We ran DFT-PBE on YNbO₄ (space group I4₁/a) (on the lattice of LaNbO4) and found that its mean distance to the nearest neighbour is 1.993 Å and its mean distance from the Y site to its 8 nearest neighbours is 2.500 Å.
When Sc₄Al₃N₇ (space group Immm) (-1.2% biaxial strain in the (001) plane) is calculated with DFT-PBEsol, the hole mass (harmonic mean over directions) is 0.418 m_e, the energy relative to the unstrained cell is 4.989 meV/atom and the mean in-plane stress, positive in tension is -6.542 GPa.
We ran DFT-PBE on ZrVSi (space group P4/nmm) (+3% shear strain between [001] and [100]) and found that its density of states within about 0.2 eV of the Fermi level is 0.500 states/eV per atom, its energy relative to the unstrained cell is 4.792 meV/atom and its shear stress is 3.100 GPa.
We ran HSE06@PBE on LaBiS₃ (space group P3m1) and found that its calculated smallest direct gap is 2.284 eV.
When TiF₂ (space group Fm3̄m) is calculated with DFT-PBE, the calculated band gap is 0.44 eV.
We ran PET-MAD-S 1.6 (machine-learned potential) on ZnGeAs₂ (space group P4̄m2) and found that its energy relative to the I-42d structure is 18.13 meV/atom.
We ran DFT-PBEsol on Ge₂SiN₄ (space group Pm) and found that its shortest distance from N to its first shell of neighbours is 1.738 Å and its longest distance from N to its first shell of neighbours is 1.873 Å.
We ran PBE+D3(BJ) on In4P3As (space group R3m) (-1% biaxial strain in the (0001) plane) and found that its energy relative to the unstrained cell is 2.167 meV/atom and its mean in-plane stress, positive in tension is -1.329 GPa.
When 1T-PtSe2 (space group P-3m1) is calculated with vdW-DF-cx, the density of states within about 0.2 eV of the Fermi level is 0.237 states/eV per atom.
We ran EAM (force field) on PdFe₃ (space group Fm3̄m) and found that its shear modulus (Hill average) is 66.50 GPa, its Young's modulus (Hill average) is 177.9 GPa, its elastic constant C11 is 230.6 GPa, its elastic constant C12 is 158.6 GPa and its elastic constant C44 is 100.2 GPa.
We ran DFT-PBEsol on PbSrZrSnO₆ (space group P4/mmm) (at 7.5 GPa) and found that its calculated smallest direct gap is 2.706 eV.
We ran PET-MAD-S 1.6 (machine-learned potential) on TaV₂Si₃C₆ (space group P3m1) and found that its bulk modulus is 210 GPa.